We ran transition-state theory on rev-vdW-DF2//r2SCAN+rVV10 on (cyclopentadienyl)tris(dimethylamido)hafnium adsorbed on a full inhibitor layer of HCOOH (bound by HCOOH → CHO2* + ½ H2; 7.6 per nm²) on clean (0001) surface of ruthenium (at a gas pressure of 10 Pa, in a 1.57 nm² simulation cell) (remark: not checked against measurements; with estimated vibrations) and found that its log10(equilibrium coverage) of the molecularly adsorbed species at 250 °C, as a fraction of sites and with reactions neglected is -7.3. When MoF₆(g) + 3 HCOOH(g) → Mo(s) + 3 CO₂(g) + 6 HF(g) is calculated with optB88-vdW//rev-vdW-DF2 (remark: this method missed its lab check, putting depositions too far uphill), the electronic energy change of the reaction, ΔE is 1.77 eV, the Gibbs free energy of reaction at 200 °C and 1 bar partial pressure of each gas is -1.57 eV, the Gibbs free energy of reaction at 300 °C and 1 bar partial pressure of each gas is -2.22 eV and the Gibbs free energy of reaction at 400 °C and 1 bar partial pressure of each gas is -2.88 eV.